Computed values

thorium tin iodide ThSnI$_{6}$ (space group P$\bar{3}$1c, No. 163), tellurium substitutional on iodine (TeI) by the study of a defect (r2SCAN+rVV10, against HSE06's band edges, with one trapped carrier's self-interaction removed) -> ΔH$_{f}$ of the defect at E$_{F}$ = E$_{VBM}$ + E$_{g}$/2 in its most favorable growth limit 0.72 eV
Zr-Pt-Sn compound ZrPtSn (space group F$\bar{4}$3m, No. 216), hydrogen at an interstitial site (H$_{\mathrm{i}}$) by the study of a defect (r2SCAN+rVV10, against HSE06's band edges) -> ΔH$_{f}$ of the defect at E$_{F}$ = E$_{VBM}$ + E$_{g}$/2 in its most favorable growth limit 1.55 eV, H⁺ interstitial formation energy at the valence band edge 0.89 eV